DFT results

- orthorhombic AgGe₂P₃ (space group No. 44): MS2 (remark: doubtful: it includes the strain energy of another functional's geometry) formation energy per atom 0.04 eV atom⁻¹
- Au2In (space group P63/mmc): revTPSS (remark: doubtful: it includes the strain energy of another functional's geometry) formation energy per atom -0.10 eV atom⁻¹
- trigonal VSn₃S₈ (space group No. 156): r2SCAN+D3(BJ) formation energy per atom -0.65 eV atom⁻¹
- Au3AsS4 (space group I-42m): r2SCAN formation energy per atom 0.09 eV atom⁻¹